Computed values

Ga1 In1 O4 Zn1 in P2/m, Cr substitutional on Ga, Ga and Zn ordered in rows, charge +2, spin 1/2, about Cs symmetry, nucleus: In with 6 O at 2.13 to 2.27 Å, 3.61 Å from the atom with the most spin, mean of 2 alike by HSE06 (remark: the isotropic part lacks core polarization) -> smallest-magnitude principal value of the ¹¹⁵In hyperfine tensor 15.5 MHz, principal ¹¹⁵In hyperfine coupling constant of intermediate magnitude 15.8 MHz, ¹¹⁵In HFC tensor principal value of greatest magnitude 23.1 MHz
bixbyite In2O3 in Ia-3, Mg substitutional on In, charge 0, spin 1/2, on the In site with 6 O at a mean 2.19 Å, about C2 symmetry, nucleus: In with 6 O at 2.17 to 2.23 Å, 4.74 Å from the atom with the most spin, mean of 2 alike by HSE06 (remark: a lower, rearranged state exists; the isotropic part lacks core polarization) -> smallest-magnitude principal value of the ¹¹⁵In hyperfine tensor -9.19 MHz, principal ¹¹⁵In hyperfine coupling constant of intermediate magnitude -9.94 MHz, ¹¹⁵In HFC tensor principal value of greatest magnitude -10.0 MHz